bare AlN(10-10), Cl atom (bonded to Cl, and to Al of the surface) of intact adsorbed Cl2, coverage 1.08 per nm² by r²SCAN ΔSCF on r²SCAN+rVV10 geometries (remark: not checked against measurements; at best metastable, as a reacted form is lower) -> initial-state contribution to the Cl 2p3/2 core-level shift relative to Cl bonded to Cl in gas-phase Cl<sub>2</sub> -0.26 eV
NH<sub>2</sub>/NH-terminated β-Si<sub>3</sub>N<sub>4</sub>(0001) with 6.0 NH<sub>2</sub> nm⁻² and 6.0 NH nm⁻², Cl atom (in Cl2OV; bonded to V; one of 2 alike) of the adsorbed product of the step N-H* + VOCl3 → N-VOCl2* + HCl, coverage 0.67 per nm² by r²SCAN ΔSCF on r²SCAN+rVV10 geometries (remark: not checked against measurements; the product may have lower forms) -> Cl 2p3/2 CLS in the initial-state approximation, relative to Cl bonded to V in isolated VOCl<sub>3</sub> molecules -1.90 eV
aminated monoclinic HfO<sub>2</sub>(001) with 3.8 × 10¹⁴ cm⁻² bridging NH<sub>2</sub> and 3.8 × 10¹⁴ cm⁻² bridging OH, Cl atom (bonded to N of the surface) of reacted Cl2 (split into Cl (on Hf) and Cl (on N)), coverage 0.95 per nm² by r²SCAN ΔSCF on r²SCAN+rVV10 geometries (remark: not checked against measurements; the surface is metastable, as it has a lower form; other products may be lower) -> initial-state contribution to the Cl 2p3/2 core-level shift relative to Cl bonded to Cl in gas-phase Cl<sub>2</sub> -1.72 eV
Si0.5Ge0.5(100), with OH on each dimer's Si and H on its Ge, on alternate sides of the row, Cl atom (bonded to H and 3 F) of intact adsorbed ClF3, coverage 0.82 per nm² by r²SCAN ΔSCF on r²SCAN+rVV10 geometries (remark: not checked against measurements; one random arrangement of the alloy; at best metastable, as a reacted form is lower) -> initial-state component of the Cl 2p3/2 binding energy shift with respect to Cl coordinated by 3 F atoms in gaseous ClF<sub>3</sub> -2.24 eV
clean (110) surface of RuAl, Cl atom (bonded to Nb) of intact adsorbed NbCl5, coverage 1.00 per nm² by r²SCAN ΔSCF on r²SCAN+rVV10 geometries (remark: not checked against measurements; at best metastable, as a reacted form is lower) -> initial-state part of the Cl 2p3/2 shift (relative to Cl bonded to Nb in gaseous NbCl5, a mean over 5 such atoms, after adding the adsorbate-free surface's work function) -1.86 eV
bare (111)-oriented rhodium surface, Cl atom (bonded to Ta) of intact adsorbed TaCl5, coverage 1.01 per nm² by r²SCAN ΔSCF on r²SCAN+rVV10 geometries (remark: not checked against measurements) -> initial-state part of the Cl 2p3/2 shift (relative to Cl bonded to Ta in gaseous TaCl5, a mean over 5 such atoms, after adding the adsorbate-free surface's work function) -1.15 eV